Within AM05, the (010) surface of NbWAl6 in C2/m (3.9 Å film) is found to have a calculated band-gap energy of 0.00 eV.
The (100) surface of CoZnSn in Ama2 (10.3 Å film) was studied in PBEsol, where its specific surface energy equals 1.27 J/m2.
Within r2SCAN, the (10-10) surface of Hf3Zr3GaSb2 in P-62m (6.5 Å film) is found to have a DOS within ~0.2 eV of EF of 1.113 states/eV per atom.
Within HSE06, the trigonal Ti2C(10-10) surface in P-3m1 (10.5 Å film) is found to have an E_vac − EF of 2.50 eV.
orthorhombic SrYAgSSe2 in Cmcm was studied in PBEsol, where its bulk elastic modulus equals 56 GPa.
The (001) surface of AuHf in P4/nmm (6.3 Å film) was studied in rMS-RPBEl, where its calculated band-gap energy equals 0.00 eV.
Within HSE06, a Ca substitutional on Ba (Ca_Ba) (4-fold site) in tetragonal ordered Ba2.5Sr0.5Mg2 in P4/mmm (1 in 20) is found to have a substitution energy of 0.15 eV.
A neutral vacancy on the Tc sublattice (V_Tc) in tetragonal Cs2TcCl4I2 in I4/mmm (36-atom cell) was studied in HSE06, where its DOS within ~0.4 eV of EF equals 0.234 states/eV per atom.
Within PBEsol, the (11-20) surface of HfTiN2 in P63/mmc (6.1 Å film) is found to have a DOS within ~0.2 eV of EF of 0.421 states/eV per atom.
Within PBEsol, Cd substituting for Ga in Fe6Ga2B in P31m (1 in 6) is found to have a DOS within ~0.4 eV of EF of 0.744 states/eV per atom, a spin polarization near EF of -36.51 %, a total magnetic moment per cell of 38.85 μ_B and a largest local magnetic moment (spin contribution) of 2.381 μ_B.
Within r2SCAN, Te substituting for As in B4P2AsSb in P-4m2 (1 in 8) (remark: doubtful) is found to have a substitution energy of 2.60 eV.
Within SevenNet-l3i5 (machine-learned potential), CaZnGe in P-62m is found to have a volume of 21.0 Å³/atom.
Within PBEsol, the tetragonal LaAgO(100) surface in P4/nmm (8.0 Å film) is found to have a VBM depth below vacuum of 2.75 eV.
Within PBEsol, the rhombohedral Ti3AgTe6(11-20) surface in R-3 (9.8 Å film) is found to have a DOS within ~0.2 eV of EF of 0.550 states/eV per atom.
Within PET-OMat-S (machine-learned potential), a S substitutional on Cl (S_Cl) in tetragonal LiAgCl2 in I-42d (1 in 16) is found to have a substitution energy of 2.28 eV.
A neutral vacancy on the Zn sublattice (V_Zn) in rhombohedral Sr2Au6Zn3 in R-3c (44-atom cell) was studied in vdW-DF-C09, where its DOS within ~0.4 eV of EF equals 0.339 states/eV per atom.
Within r2SCAN, neutral He in an interstitial position (He_i) in monoclinic Sc5Cu2 in C2/c (28-atom cell) is found to have a maximum host-atom displacement Δr_max of 0.126 angstrom.
monoclinic InGaAl2N3P in Cm was studied in PBEsol, where its alloy formation enthalpy from the Cmm2 parent compounds Ga2Al2N3P and In2Al2N3P equals 12.52 meV atom⁻¹.
A Cs substitutional on Ba (Cs_Ba) in tetragonal BaRh2Zn2 in I4/mmm (1 in 5) was studied in BEEF-vdW (remark: doubtful: it includes the strain energy of another functional's geometry), where its substitution energy equals 2.78 eV.
Within rVV10, a freestanding sheet of orthorhombic ScTeI in Pmmn (2 layers) is found to have an electron affinity (EA) of 4.62 eV.
Within v2-sregTM, the (010) surface of Ni4InSb in Cmcm (8.7 Å film) is found to have a DOS within ~0.2 eV of EF of 0.865 states/eV per atom.
Within LDA, a Cu substitutional on Pt (Cu_Pt) in a sheet of PtPdTe3S (1 in 4) (remark: doubtful) is found to have an E_vac − EF of 4.80 eV.
Within OFR2, monoclinic Lu2Sc2HfN4 in Cm is found to have a calculated band-gap energy of 0.00 eV.
Within r2SCAN, orthorhombic Sc5PBi2As2 in Imm2 is found to have a mean interatomic distance between arsenic and its 6 nearest neighbouring atoms of 2.814 angstrom.